One impact of a neutral 25 eV Ar atom on unterminated amorphous Al$_2$O$_3$ (perpendicular incidence, impact site 0.1 Å from the centre of the largest hollow among the top atoms, path missing O (1.6 Å below the top) by 0.60 Å and Al (1.7 Å below the top) by 1.78 Å, slab temperature 0 K) was studied in r2SCAN molecular dynamics (remark: not checked against measurements; one trajectory, not a mean; a learned potential made the glass), where its polar emission angle of reflected argon, measured from the target normal equals 3 deg and its θ$_{scat}$ of reflected Ar (measured from the incident direction) equals 177 deg.